DFT results

NiCu (space group C2/m, No. 12) by DFT (PBEsol) → density of states N(E) averaged over approximately EF ± 0.2 eV 1.155 states/eV per atom, ⟨vF⟩ 2.191 10⁵ m/s, largest atomic spin magnetic moment 0.211 μ_B
Au5Ag2In3 (space group C2/c), (001) surface, 10.3 Å film by HISS → density of states N(E) averaged over approximately EF ± 0.2 eV 0.261 states/eV per atom
Zr8NO2, (10-10)-oriented slab, about 12 Å thick (on the ordered crystal's own axes) by HSEsol → density of states N(E) averaged over approximately EF ± 0.2 eV 0.618 states/eV per atom
TiFeCoSn (space group F-43m, No. 216) by r2SCAN+rVV10 (remark: doubtful) → density of states N(E) averaged over approximately EF ± 0.2 eV 0.875 states/eV per atom, ⟨vF⟩ 2.146 10⁵ m/s, electron spin polarization in an energy window around EF -36.45 %, largest atomic spin magnetic moment 1.685 μ_B
SrPd5Bi2 (001) surface (space group Immm, No. 71), 5.7 Å film by DFT (PBEsol) → density of states N(E) averaged over approximately EF ± 0.2 eV 0.876 states/eV per atom
ZrMoN (101) surface (space group P4/nmm, No. 129), 11.8 Å film by MVS → density of states N(E) averaged over approximately EF ± 0.2 eV 0.559 states/eV per atom
MnFe4Ni5 (space group P4/m, No. 83) by DFT (r2SCAN) → density of states N(E) averaged over approximately EF ± 0.2 eV 0.604 states/eV per atom, electron spin polarization in an energy window around EF -47.34 %, largest atomic spin magnetic moment 3.631 μ_B
CaPtSi (001) surface (space group P213, No. 198), 12.6 Å film by HSEsol → density of states N(E) averaged over approximately EF ± 0.2 eV 0.365 states/eV per atom